{"compound": "Cd3(BO3)2 (cadmium orthoborate)", "space_group": "C2/m, No. 12", "method": "r²SCAN", "computed electronic band gap [eV]": 1.53}
{"compound": "Zn(HCO2)2", "space_group": "Imm2, No. 44", "method": "HSE06", "computed electronic band gap [eV]": 5.14}
{"compound": "Cl2 Nb1 Se2 Ta1", "space_group": "P3m1, No. 156", "method": "HSE06", "computed electronic band gap [eV]": 1.44}
{"compound": "K2 Se4 Si1 Zn1", "space_group": "I-42m, No. 121", "method": "r²SCAN", "computed electronic band gap [eV]": 2.88}